First-principles data

Q: What does PET-OMat-S (machine-learned potential) give for HfMoFe2Sb2 (R3m)?
A: The C44 is 78.38 GPa, the Hill-averaged Poisson ratio is 0.285, the longitudinal wave speed cL in a polycrystal is 4.883 km/s, the vt (polycrystal) is 2.679 km/s and the Debye temperature from elastic constants is 340.5 K.

Task: estimate the PBEsol result for the ilmenite CdSnO3(0001) surface (R-3, rhombohedral) (5.0 Å thick).
Answer: electron affinity 4.12 eV

Task: estimate the optB86b-vdW result for a neutral aluminum self-interstitial (Al_i) in rhombohedral ordered AlTe0.5Se0.5 (R3m, rhombohedral) (28-atom cell, chemical potentials of the pure elements) (remark: doubtful: it includes the strain energy of another functional's geometry).
Answer: energy of formation 1.98 eV

Task: estimate the LAK result for the orthorhombic AlB2N3(100) surface (Imm2, orthorhombic) (5.5 Å thick).
Answer: IP 6.02 eV

Task: estimate the PET-OMAD-S (machine-learned potential) result for monoclinic VWSi4 (C2/m, monoclinic).
Answer: lowest zone-center optical phonon frequency (negative if imaginary) 194.4 cm^-1

Task: estimate the WC result for substitutional boron on the nitrogen site (B_N) (site 1 of 2) in monoclinic Ti3CN2 (P2_1/m, monoclinic) (B doping level: 25%).
Answer: density of states N(E) averaged over approximately EF ± 0.4 eV 0.292 states/eV per atom

Task: estimate the r2SCAN result for substitutional tungsten on the vanadium site (W_V) (next to 4 C and 2 N) in tetragonal V2CN (P4/mmm, tetragonal) (1/16 substitution).
Answer: lattice parameter along the a axis 2.928 angstrom, unit cell dimension c 4.151 angstrom, ⟨dNN⟩ (dopant site, 6-fold coordination) 2.104 angstrom and relative variation of the volume per atom 1.367 %

Task: estimate the PBEsol result for Ti2AlGaO6 (R3).
Answer: crystallographic density Dx 4.891 g/cm3, average nearest-neighbor distance ⟨dNN⟩ 1.917 angstrom, lattice parameter along the a axis 5.015 angstrom, unit cell dimension c 13.49 angstrom, average distance from Al to its 6 nearest neighbors 1.931 angstrom and average distance from Ga to its 6 nearest neighbors 2.031 angstrom